Simulation summary

Within r²SCAN+rVV10, BaUTe6 (P21/c) is found to have a Te–Te nearest-neighbor distance of 2.86 angstrom, a closest U–Te contact distance of 3.12 angstrom and a closest Ba–Te contact distance of 3.51 angstrom.
Within DFT (r2SCAN), SrIrCuGa (#160) is found to have a closest Ir–Ga contact distance of 2.49 angstrom, a closest Cu–Ga contact distance of 2.55 angstrom and a closest Sr–Cu contact distance of 2.98 angstrom.
SrPd4P2 (#65) was studied in DFT (r2SCAN), where its closest Pd–P contact distance equals 2.39 angstrom and its closest Sr–Pd contact distance equals 3.11 angstrom.
dipotassium hexafluororhenate (K2ReF6) (#164) was studied in DFT (r2SCAN), where its closest Re–F contact distance equals 1.96 angstrom and its closest K–F contact distance equals 2.76 angstrom.